{"formula": "Ca3Pt7Al2 intermetallic", "sg": "C2/m", "case": "point defect V_Ca⁰ (20-fold site), 36-atom cell, chemical potentials of the pure elements", "xc": "r²SCAN", "defect formation energy [eV]": 2.5}